Calculated properties

According to r2SCAN+U, NaScCrF6 (Pc) has a theoretical E_gap of 1.95 eV.
According to HSE06 hybrid DFT, KTlCu2S2 (P4/nmm) has a theoretical E_gap of 0.00 eV.
According to r2SCAN meta-GGA, Cr4FeB3 (I4/mcm) has a density of 6.78 g/cm3, an atomisation energy per atom of 4.93 eV per atom and a N(EF) of 0.479 per eV per atom.
At the r2SCAN+U level, TbGaWO6 (P21) (non-spin-polarized) shows a V/N of 12.0 A^3/atom.
At the DFT (PBE) level, NaAlI2Cl2 (P3121) shows a magnetization M of 0.00 Bohr magnetons per atom.
At the r2SCAN meta-GGA level, TlLaHf2S6 (Pmc21) shows a density of 6.30 g/cm3, an E_compound − E_competing phases of 35 meV atom⁻¹ and an atomisation energy per atom of 5.42 eV per atom.
At the DFT (PBEsol) level, CeAlSi2 (P-3m1) shows a log₁₀(TK/K) of 2.0, an empty-shell (4f⁰) fraction of cerium in the Kondo model of 4 % and a mean hybridisation ⟨Δ_4f⟩ from −3 to 0 eV relative to EF of 86 meV.
According to r2SCAN meta-GGA, Cs2RbAs7 (P1) has a density of 3.71 g/cm3, an E_compound − E_competing phases of 47 meV atom⁻¹ and an atomisation energy per atom of 2.67 eV per atom.